DFT results

Calculations on substitutional lithium on the antimony site (LiSb) in rhombohedral Sb2Te3 in R-3m, #166 with DFT-HSE06 yield a distance from the Li atom to its nearest neighbour, Te (charge -2) of 2.90 Å and a displacement of the Li atom from the lattice site (charge -2) of 0.04 Å.
With DD-RSH-CAM, we obtain for substitutional lithium on the cadmium site (LiCd) in zinc-blende CdTe a distance from the Li atom to its nearest neighbour, Te (charge +1) of 2.61 Å, a displacement of the Li atom from the lattice site (charge +1) of 0.68 Å, a distance from the Li atom to its nearest neighbour, Te (charge -1) of 2.70 Å and a displacement of the Li atom from the lattice site (charge -1) of 0.07 Å.